crystal & symmetry & functional & result \\
\hline
Cs2ReBr5Cl & I4mm & r2SCAN+rVV10 & Cs 5p electron count per atom (filled states) 6.0; centre of gravity of the occupied Cs 5p states with respect to the top of the valence band -7.08 eV; Re 5d electron count per atom (filled states) 5.1; centre of gravity of the occupied Re 5d states with respect to the top of the valence band -2.79 eV; Br 4p electron count per atom (filled states) 5.4; centre of gravity of the occupied Br 4p states with respect to the top of the valence band -2.14 eV \\
Nb2CuBa3O9 & C2/m & r2SCAN shifted to the HSE06 gap & static refractive index n(0) 2.06; electronic contribution to the dielectric constant 4.26; refractive index n (λ = 589 nm) 2.11; zero-frequency electronic birefringence Δn(0) 0.037; 589 nm birefringence 0.041; Abbe no. 33 \\
IrRh2Ni4Co & P2/m & r2SCAN meta-GGA & average Co Bader charge 0.33 e; average Ni Bader charge 0.15 e; average Rh Bader charge -0.19 e; average Ir Bader charge -0.55 e \\
MnKCs2I6 & P-3m1 & r2SCAN+U+rVV10 & distance between the nearest manganese and iodine atoms 2.86 Å; distance between the nearest potassium and iodine atoms 3.39 Å; distance between the nearest cesium and iodine atoms 3.92 Å \\
Rb2GeS3 & C2/m & r2SCAN+rVV10 shifted to the HSE06 gap & absorption threshold for vertical transitions at α = 1 μm⁻¹ 3.78 eV; calculated E_onset − Eg 0.39 eV; absorption threshold for vertical transitions at α = 10 μm⁻¹ 4.38 eV; direct absorption coefficient at 589 nm 0.00 per μm; theoretical maximum power conversion efficiency of a 0.5 μm thick solar cell from direct absorption 0.4 % \\
AcTl2SbS4 & Imma & r2SCAN+rVV10 & calculated band gap 0.84 eV \\
Ga3ZnSc4 & Pmm2 & r2SCAN meta-GGA & Ga 4p electron count per atom (filled states) 2.7; centre of gravity of the occupied Ga 4p states with respect to the Fermi energy -2.39 eV \\
AgAsS2 & Cc & r2SCAN meta-GGA & mean Bader atomic volume of silver 20.6 Å^3; mean Bader atomic volume of arsenic 18.3 Å^3; mean Bader atomic volume of sulfur 23.3 Å^3 \\
TiCoSr2O6 & Fm-3m & r2SCAN+U & Co 3d electron count per atom (filled states) 6.9; centre of gravity of the occupied Co 3d states with respect to the top of the valence band -4.02 eV; Ti 3d electron count per atom (filled states) 2.0; centre of gravity of the occupied Ti 3d states with respect to the top of the valence band -3.46 eV; O 2p electron count per atom (filled states) 5.1; centre of gravity of the occupied O 2p states with respect to the top of the valence band -2.43 eV \\
RuPdF6 & P-31c & r2SCAN meta-GGA & electron effective mass 7.50 m₀ \\
Zn7Mg2Sr3 & R-3m & r2SCAN meta-GGA & ε″ (interband, 0.5 eV) 106; ε″ (interband, 0.75 eV) 61; ε″ (interband, 1 eV) 45; ε″ (interband, 1.25 eV) 34; ε″ (interband, 1.5 eV) 20; ε″ (interband, 2 eV) 11 \\
UFeBa3Se6 & R-3c & r2SCAN+rVV10 & electric field gradient Vzz at Ba 4.50 ×10²¹ V/m²; asymmetry parameter of the electric field gradient at Ba 0.61; unsigned quadrupole coupling constant (QCC) of Ba 25.7 MHz; position of the highest-frequency peak in the barium NQR spectrum 13.6 MHz; electric field gradient Vzz at Fe -13.2 ×10²¹ V/m²; asymmetry parameter of the electric field gradient at Fe 0.13 \\